Q: What does optB88-vdW give for ordered WSe₀.₅Te₁.₅ in Pm, No. 6?
A: The formation energy from the elements is -0.11 eV per atom.

Q: What does LDA give for 2H-PbI₂ (remark: doubtful: it includes the strain energy of another functional's geometry)?
A: The formation energy from the elements is -0.96 eV per atom.
As measured, it has a formation enthalpy of -175 kJ/mol, or -0.605 eV/atom (298 K).

Q: What does MACE-MPA-0 (machine-learned potential) give for Cu₂GaBSe₄ in I-4, No. 82?
A: The formation energy from the elements is -0.29 eV per atom.

Task: estimate the LDA result for orthorhombic NiGe (remark: doubtful: it includes the strain energy of another functional's geometry).
Answer: formation energy from the elements -0.39 eV per atom

Task: estimate the rev-vdW-DF2 result for Hf2Ta3 in C2/m.
Answer: formation energy from the elements 0.11 eV per atom

Task: estimate the GGA-PBE result for NbVP₂ in Imm2, No. 44.
Answer: formation energy from the elements -0.91 eV per atom

Task: estimate the PET-OMat-S+D3(BJ) (machine-learned potential) result for MoSeTe in P6₃mc, No. 186.
Answer: formation energy from the elements -0.46 eV per atom

Q: What does WC give for InGaO3 in R-3 (remark: doubtful: it includes the strain energy of another functional's geometry)?
A: The formation energy from the elements is -1.76 eV per atom.

Task: estimate the SCAN result for YAl₅N₆ in C2/m, No. 12 (remark: doubtful: it includes the strain energy of another functional's geometry).
Answer: formation energy from the elements -1.42 eV per atom

Task: estimate the MACE-MPA-0 (machine-learned potential) result for ordered Mg₀.₈Cd₀.₂O in Immm, No. 71.
Answer: formation energy from the elements -2.44 eV per atom

Task: estimate the WC result for GaAlO₃ in R-3, No. 148 (remark: doubtful: it includes the strain energy of another functional's geometry).
Answer: formation energy from the elements -2.48 eV per atom

Task: estimate the WC result for In₅GaAs₂P₄ in P1, No. 1 (remark: doubtful: it includes the strain energy of another functional's geometry).
Answer: formation energy from the elements -0.23 eV per atom

Task: estimate the PET-OMat-S (machine-learned potential) result for Na₃AsSe₃ in P2₁3, No. 198.
Answer: formation energy from the elements -0.81 eV per atom

Task: estimate the WC result for a free-standing 2D crystal of ZrSn₂SeS₅ (remark: doubtful: it includes the strain energy of another functional's geometry).
Answer: formation energy from the elements -0.76 eV per atom

Q: What does GGA-PBEsol give for Ti2NbVO8 in P1?
A: The formation energy from the elements is -2.82 eV per atom.

Task: estimate the revTPSS result for In₄Ga₄As₇P in Pm, No. 6 (remark: doubtful: it includes the strain energy of another functional's geometry).
Answer: formation energy from the elements -0.22 eV per atom

Task: estimate the PET-MAD-S 1.6 (machine-learned potential) result for La7RuPdTe2 in Cm.
Answer: formation energy from the elements -0.89 eV per atom

Task: estimate the SevenNet-0 (machine-learned potential) result for HfZrTi₂O₈ in P2, No. 3.
Answer: formation energy from the elements -3.26 eV per atom

Q: What does PET-MAD-S 1.6 (machine-learned potential) give for a free-standing 2D crystal of ScNbPTe₂ in R3m, No. 160 (1L) (remark: doubtful: it includes the strain energy of another functional's geometry)?
A: The formation energy from the elements is -0.98 eV per atom.

Q: What does SCAN give for In₂GaAsSb₂ in Imm2, No. 44 (remark: doubtful: it includes the strain energy of another functional's geometry)?
A: The formation energy from the elements is -0.18 eV per atom.

Task: estimate the r²SCAN result for Si5GeN8 in I-4.
Answer: formation energy from the elements -1.00 eV per atom

Q: What does optB88-vdW give for TaN in P-62m (remark: doubtful: it includes the strain energy of another functional's geometry)?
A: The formation energy from the elements is -1.56 eV per atom.
In experiments on TaN (phase not stated), the formation enthalpy is -58.2 kcal/mol (298 K).

Q: What does GGA-PBEsol give for Li₂BaMgAs₂O₈ in P-3, No. 147?
A: The formation energy from the elements is -2.14 eV per atom.

Task: estimate the revPBE+D3(BJ) result for tetragonal rutile SnO₂ (remark: doubtful: it includes the strain energy of another functional's geometry).
Answer: formation energy from the elements -1.74 eV per atom
In experiments on it, the formation enthalpy is -138.8 kcal/mol, or -2.006 eV/atom (rutile).

Q: What does r²SCAN give for CaCuPt₄ in Cmmm, No. 65?
A: The formation energy from the elements is -0.54 eV per atom.

Q: What does MACE-MPA-0 (machine-learned potential) give for ordered SrTe₀.₇₅S₀.₂₅ in Pm-3m, No. 221?
A: The formation energy from the elements is -1.80 eV per atom.

Task: estimate the GGA-PBEsol result for ZrHfTiGeO₈ in Pm, No. 6.
Answer: formation energy from the elements -2.89 eV per atom

Task: estimate the PET-OMAD-S (machine-learned potential) result for In₂AlP₃ in Imm2, No. 44.
Answer: formation energy from the elements -0.32 eV per atom

Task: estimate the AM05 result for Li₂NbBiO₆ in R-3, No. 148 (remark: doubtful: it includes the strain energy of another functional's geometry).
Answer: formation energy from the elements -1.81 eV per atom

Q: What does rev-vdW-DF2 give for a free-standing 2D crystal of ordered GeSe₀.₅Te₀.₅ in Pmc2₁, No. 26 (1L)?
A: The formation energy from the elements is -0.02 eV per atom.

Task: estimate the GGA-PBEsol result for HfZr₂SnO₈ in I-4, No. 82.
Answer: formation energy from the elements -3.06 eV per atom

Task: estimate the LDA result for a sheet of HfSnS4 in C2/m (1 layer) (remark: doubtful: it includes the strain energy of another functional's geometry).
Answer: formation energy from the elements -1.00 eV per atom